DFT results

Hf6Nb6SnSi3 (space group R-3) / BEEF-vdW (remark: doubtful: it includes the strain energy of another functional's geometry) / energy relative to the composition-weighted average of Hf3Nb3Si2 and Hf3Nb3Sn2 in their R-3 forms 0.775 meV/atom